First-principles data

Formula  Space group  System  Functional  Remark  Result
wolframite-type MgMoO4 (001) surface  P2/c  film 7.3 angstroms in thickness  PBEsol  -  electron affinity 4.57 eV
HHgOF  P212121  substitutional nitrogen impurity at the oxygen site (N_O), 1 out of 8  DD-RSH-CAM  -  calculated E_LUMO − E_HOMO 3.366 eV; total spin moment m_s of the cell 1 μ_B; maximum spin magnetic moment on a single atom 0.432 μ_B
UBi2 (001) surface  P4/nmm  film 8.8 angstroms in thickness  r²SCAN  not the ground state; doubtful: it includes the strain energy of another functional's geometry  γ_surf 0.39 J m⁻²
CrBr2 (001) surface  P42/mnm  film 9.4 angstroms in thickness  PBEsol+U  -  electron affinity 5.10 eV
Mg2NiBr6  C2/m  sheet, 2 layers  r²SCAN+D3(BJ)  -  m_h* (harmonic average over directions) 0.822 m_0; maximum spin magnetic moment on a single atom 1.553 μ_B
CaScCuS3  Cmcm  substitutional yttrium impurity at the scandium site (Y_Sc), 1 out of 6  PBEsol  -  ΔE_sub -0.36 eV
In5PAs4 (001) surface  I4/mmm  film 14.0 angstroms in thickness  HSE06  -  calculated electronic band gap 0.00 eV
CoIn4  R-3m  substitutional cadmium impurity at the indium site (Cd_In) (12-fold site), 1 out of 28  SG4  -  electronic density of states near the Fermi level (within about 0.4 eV) 0.462 states/eV per atom
Ti2Ag  I4/mmm  Au substituting for Ti, 1 in 18  HSE06  -  ΔE_sub 0.20 eV
KCuCl2  R-3m  -  HISS  -  calculated lowest direct band-gap energy E_dir 5.855 eV
Sr2Ag5Ga3  P-4m2  -  r²SCAN  -  unit-cell edge length a 4.378 Å; c-axis lattice parameter 11.54 Å
CrPt5  Amm2  substitutional molybdenum impurity at the chromium site (Mo_Cr), 1 out of 6  PBEsol  -  electronic density of states near the Fermi level (within about 0.4 eV) 1.267 states/eV per atom; spin polarisation near the Fermi level 7.03 %; total spin moment m_s of the cell 2.653 μ_B; maximum spin magnetic moment on a single atom 2.579 μ_B